Calculated properties

According to PBEsol, the tetragonal In2BaTe4 (101) surface (No. 125) (8.1 Å thin film) has a specific surface energy of 0.4 J/m².

According to r²SCAN+rVV10, tetragonal Cu2Ni3Co (No. 99) has a D(E) averaged from about 0.2 eV below to about 0.2 eV above EF of 0.940 states/eV per atom, a spin polarisation in the vicinity of the Fermi level of -70.32 % and a maximum local spin moment of 1.983 Bohr magnetons.

According to PBEsol, rhombohedral Pt3Hf2Mg2 (No. 160) has a D(E) averaged from about 0.4 eV below to about 0.4 eV above EF of 0.386 states/eV per atom.

At the r²SCAN level, As substituting for S in Pb4SSe2Te (P4/mmm) (1 in 4) shows a unit-cell edge length a of 4.407 Å, a lattice constant c of 12.39 Å, a mean distance between the dopant and its 6 nearest neighbours of 3.003 Å and a ΔV/V (per-atom volumes) of -0.542 %.